{"formula": "YAl7N8", "sg": "Cm", "case": "Ca replacing Y", "xc": "the study of a defect (r2SCAN, against HSE06's band edges, with one trapped carrier's self-interaction removed)", "mid-gap defect formation energy in the most favourable chemical-potential limit [eV]": 0.39}
{"formula": "ordered Hg0.2Cd0.8S", "sg": "R3m", "case": "Na replacing Cd", "xc": "the study of a defect (r2SCAN, against HSE06's band edges)", "mid-gap defect formation energy in the most favourable chemical-potential limit [eV]": 0.71}
{"formula": "ordered CuInSe0.5S1.5", "sg": "C2", "case": "Ni in an interstitial position", "xc": "the study of a defect (r2SCAN, against HSE06's band edges)", "mid-gap defect formation energy in the most favourable chemical-potential limit [eV]": 1.39, "ΔE_f of the interstitial (E_F at mid-gap, μ of the pure element) [eV]": 1.32}
{"formula": "M-yttrium tantalate", "case": "Cl in an interstitial position", "xc": "the study of a defect (r2SCAN, against HSE06's band edges)", "mid-gap defect formation energy in the most favourable chemical-potential limit [eV]": 4.95, "ΔE_f of the interstitial (E_F at mid-gap, μ of the pure element) [eV]": 3.75}
{"formula": "Te7O6F30", "sg": "R-3", "case": "Mn replacing Te", "xc": "the study of a defect (r2SCAN+rVV10, against HSE06's band edges)", "mid-gap defect formation energy in the most favourable chemical-potential limit [eV]": 3.81}
{"formula": "Ca7SnN6", "sg": "Ibam", "case": "V on Sn's site", "xc": "the study of a defect (r2SCAN, against HSE06's band edges)", "mid-gap defect formation energy in the most favourable chemical-potential limit [eV]": -0.20}
{"formula": "CdIn4As4S", "sg": "R3m", "case": "P in an interstitial position", "xc": "the study of a defect (r2SCAN+rVV10, against HSE06's band edges)", "mid-gap defect formation energy in the most favourable chemical-potential limit [eV]": 2.24, "ΔE_f of the interstitial (E_F at mid-gap, μ of the pure element) [eV]": 2.24}
{"formula": "NaInBr4", "sg": "P212121", "case": "interstitial H", "xc": "the study of a defect (r2SCAN+rVV10, against HSE06's band edges, with one trapped carrier's self-interaction removed)", "mid-gap defect formation energy in the most favourable chemical-potential limit [eV]": 1.29}